DFT results

Calculations on Y2PtGa (Amm2) with r²SCAN yield an average volume per atom of 23 Å3/atom.

With r2SCAN+rVV10, we obtain for GaSnO3Cl (R-3) an average volume per atom of 20 Å3/atom.